Computed values

| Formula | Case | Method | Remark | Result |
|---|---|---|---|---|
| surface dissociation step TiCl₂* + * → TiCl* + Cl* on Si/Ti-terminated Ti₅Si₃(0001) | - | rev-vdW-DF2 | this method missed its lab check; the program warned about an electronic state | forward activation barrier from the adsorbed reactant 0.35 eV |
| reaction Ru(Me-amd)2(CO)2* → Ru(Me-amd)2(CO)* + CO* on Al-terminated RuAl(100) precovered with 1.9 Me-amd per nm² | 1.61 nm² cell, Me-amd: N,N'-dimethylacetamidinate | r2SCAN+rVV10//rev-vdW-DF2 | the same calculation in rev-vdW-DF2 missed its lab check on clean surfaces' barriers; DFT didn't follow the whole path | forward activation barrier from the adsorbed reactant 0.68 eV; change in transition-state energy from the clean surface, with both energies relative to the gas 0.06 eV |
| C₂H₆* → C₂H₅* + H* on W(110) | - | RPBE//rev-vdW-DF2 | the reactant is unbound in this method, so this means little | forward activation barrier from the adsorbed reactant 0.85 eV |
| the reaction Al(acac)(CH3)2* → Al(acac)(CH3)* + CH3* on Mo(321) | acac: acetylacetonate | RPBE//rev-vdW-DF2 | - | forward activation barrier from the adsorbed reactant 0.09 eV; transition-state energy referenced to the vapour-phase reactant -1.36 eV |
| surface reaction Rh(CH₂CHCH₂)(CO)₂_ads → Rh(CH₂CHCH)(CO)₂_ads + H_ads on Rh(111) with 7.9 × 10¹⁴ cm⁻² of preadsorbed CO | 1.01 nm² cell | RPBE//rev-vdW-DF2 | the barrier may be too high, as the path starts above the reactants' lowest state; the layer rearranges into a higher form than its reference, and a lower one may exist; the reactant is unbound in this method, so this means little | forward activation barrier from the adsorbed reactant 1.45 eV |
| the reaction CH3NH2* → CH2NH2* + H* on Al/Cu-terminated θ-CuAl2(101) | - | rev-vdW-DF2 | this method missed its lab check | forward activation barrier from the adsorbed reactant 1.65 eV; transition-state energy referenced to the vapour-phase reactant 0.59 eV |
| reaction AlH(N(CH3)3)* → AlH* + N(CH3)3* on Al/Cu-terminated η2-CuAl(001) (axes b < c < a) | - | optB88-vdW//rev-vdW-DF2 | the same calculation in rev-vdW-DF2 missed its lab check | forward activation barrier from the adsorbed reactant 0.69 eV |
| reaction Mo(C6H6)2* → Mo(cyclo[CCHCHCHCHCH])(C6H6)* + H* on Si-terminated tetragonal MoSi2(112) precovered with 4.8 H per nm² | 1.65 nm² cell | r2SCAN+rVV10//rev-vdW-DF2 | the same calculation in rev-vdW-DF2 missed its lab check on clean surfaces' barriers; the surface itself rearranges | forward activation barrier from the adsorbed reactant 1.33 eV |
| the reaction CoCp(CO)2* → Co(CO)2* + (Cp)* on Co/Si-terminated CoSi(100) precovered with 5.1 CH3 per nm² | 1.56 nm² cell | optB88-vdW//rev-vdW-DF2 | the same calculation in rev-vdW-DF2 missed its lab check on clean surfaces' barriers; DFT didn't follow the whole path | forward activation barrier from the adsorbed reactant 1.25 eV; transition-state energy referenced to the vapour-phase reactant -0.75 eV |
| reaction Al(CH3)2Cl* → Al(CH3)2* + Cl* on Al-terminated γ-TiAl(110) precovered with 6.6 I per nm² | 1.37 nm² cell | r2SCAN+rVV10//rev-vdW-DF2 | the same calculation in rev-vdW-DF2 missed its lab check on clean surfaces' barriers; the surface itself rearranges; the layer rearranges into a higher form than its reference, and a lower one may exist; an adsorbed state may be short-lived; may include a further rebuilding of the surface; the slab's lower magnetic state isn't used | forward activation barrier from the adsorbed reactant 0.77 eV |
| the reaction Al(C2H5)F2* → AlF2* + C2H5* on Al-terminated D023-ZrAl3(110) | - | rev-vdW-DF2 | this method missed its lab check | forward activation barrier from the adsorbed reactant 0.47 eV; transition-state energy referenced to the vapour-phase reactant -1.60 eV |
| the reaction PFO* → PF* + O* on Co(0001) | - | optB88-vdW//rev-vdW-DF2 | the same calculation in rev-vdW-DF2 missed its lab check | forward activation barrier from the adsorbed reactant 0.76 eV |
| reaction SiH3CH3* → CH3* + SiH3* on Ru/Si-terminated CsCl-type RuSi(110) precovered with 2.1 tmm per nm² | 0.97 nm² cell, tmm: trimethylenemethane | r2SCAN+rVV10//rev-vdW-DF2 | the same calculation in rev-vdW-DF2 missed its lab check on clean surfaces' barriers; it may split as it lands; the surface itself rearranges | forward activation barrier from the adsorbed reactant 2.17 eV |
| surface dissociation step CH₃CH(CH₃)NCCH₃* + * → CH₃CH(CH₂)NCCH₃* + H* on Co/Si-terminated CoSi₂(110) | - | rev-vdW-DF2 | this method missed its lab check | forward activation barrier from the adsorbed reactant 0.86 eV |
| SiBr₂I* → SiBrI* + Br* on Si-terminated ZrSi₂(021) (c < a < b) | - | optB88-vdW//rev-vdW-DF2 | the same calculation in rev-vdW-DF2 missed its lab check; the saddle is mainly another motion than the bond's breaking | forward activation barrier from the adsorbed reactant 0.28 eV |
| reaction Ru(CH3)Cp(CO)2* → Ru(cyclo[CCHCHCHCH])(CH3)(CO)2* + H* on Ru(0001) precovered with 10.1 H per nm² | 1.59 nm² cell | rev-vdW-DF2 | this method missed its lab check on clean surfaces' barriers; the search may have missed a lower arrangement of the layer | forward activation barrier from the adsorbed reactant 0.44 eV; transition-state energy referenced to the vapour-phase reactant -2.06 eV; change in transition-state energy from the clean surface, with both energies relative to the gas 0.58 eV |